Computed values

TlRbI2 in R3m, #160
functional: PBEsol
theoretical largest gap near EF: 2.707 eV
theoretical HOMO-LUMO energy gap ΔEHL: 2.707 eV